Simulation summary

NaBiSSe (R3m)
functional: PET-MAD-S 1.6 (machine-learned potential)
lowest optical phonon at the zone centre (negative if imaginary): 72.80 cm⁻¹

MoSTe, nanosheet
functional: PBE
remark: doubtful
ionization energy: 5.37 eV

PtTe (10-11) surface (R-3m), 10.1 Å film
functional: PBEsol
surface energy: 0.90 J/m2

zinc-blende SnC (110) surface, 5.4 Å film, hydrogen-capped
functional: HSE06@PBE
ionization energy: 5.17 eV

Al3PAs2 (P3m1)
functional: r²SCAN+D3(BJ)
mean electron effective mass: 0.32 m_e

PtSnSe4 (C2/m), nanosheet, 2 layers
functional: rSCAN
electron affinity: 4.97 eV

MgHgCd2Te4 (I-4)
functional: PBEsol
longitudinal speed of sound in a polycrystal: 3.138 km/s
transverse speed of sound in a polycrystal: 1.508 km/s
elastic Debye temperature: 155.7 K

YLaO3 (P3m1), cadmium substitutional on yttrium (Cd(Y)), 1 in 6
functional: PBEsol
net spin moment of the cell: 1 μB
largest spin moment on one atom: 0.099 μB

NiCo2Ir, (100) surface slab, about 10 Å thick ({100} on the underlying tetragonal axes), with Al for the outermost Co
functional: RPBE
net magnetic moment: 0.82 μB/atom

Cu2TlSe2 (I4/mmm), (101) surface, 3.7 Å film
functional: r2SCAN
remark: doubtful
density of states within about 0.2 eV of the Fermi level: 0.201 states/eV per atom

ordered Sc0.25In0.25Al0.5N (I-4), tin substitutional on indium (Sn(In)), 1 in 4
functional: r2SCAN
lattice constant a: 4.707 Å
lattice constant c: 9.103 Å
mean distance from the doped site to its 4 nearest neighbours: 2.179 Å
change in volume per atom: 0.742 %

LaMg3 (110) surface (Fm-3m), 5.3 Å film
functional: r2SCAN
density of states within about 0.2 eV of the Fermi level: 0.776 states/eV per atom

ordered Ta0.25Nb0.75N (11-20) surface (P-6m2), 4.5 Å film
functional: PBE
density of states within about 0.2 eV of the Fermi level: 0.709 states/eV per atom

VMo2S4Se2 (Cm)
functional: PBE+D3(BJ)
mean spacing of the layers: 5.942 Å

TiSiN2O (Cc), (010) surface, 8.7 Å film
functional: HSEsol
calculated smallest direct gap: 3.015 eV

ordered Ta0.5Nb0.5N (11-20) surface (P-6m2), 8.8 Å film
functional: LDA
surface energy: 3.53 J/m2

Hf2Zr2C3N (I4/mmm)
functional: PET-OMAD-S (machine-learned potential)
volume: 12.2 Å³/atom

Li2Si2O5 (Ccc2)
functional: PBE
calculated widest gap near the Fermi level: 5.282 eV
calculated gap between filled and empty levels: 5.282 eV

ilmenite-type TiNiO3, iron substitutional on nickel (Fe(Ni)), 12.5% Fe
functional: r2SCAN
remark: not the ground state
net spin moment of the cell: 18 μB
largest spin moment on one atom: 3.487 μB

Mo2Zr2S7Br (Cm), far pair
functional: revPBE
remark: doubtful
density of states within about 0.4 eV of the Fermi level: 0.364 states/eV per atom

Nb2O5 (Pmmn), (010) surface, 6.4 Å film
functional: PBE
electron affinity: 3.90 eV
lab value: Nb2O5 (phase not stated): electron affinity 4.33 eV

PbMgS2 (010) surface (Pmmn), 14.2 Å film
functional: r2SCAN
ionization energy: 4.74 eV

NbTa2C3 (Immm)
functional: PW91
density of states within about 0.4 eV of the Fermi level: 0.326 states/eV per atom

Pt2Co3Ni3 (C2/m)
functional: r2SCAN
remark: doubtful
net magnetic moment: 1.09 μB/atom